{"compound": "BaCuAs", "space_group": "I4_1md, #109", "method": "r2SCAN+D3(BJ)+SOC", "calculated direct band gap [eV]": 0.258}
{"compound": "MgCu2P2O8", "space_group": "P1, #1", "system": "P_Cu^0 center (site 2 of 2), 26-atom cell, from the pure elements", "method": "r2SCAN+D4", "remark": "doubtful: it includes the strain energy of another functional's geometry", "formation energy E_f [eV]": 1.02}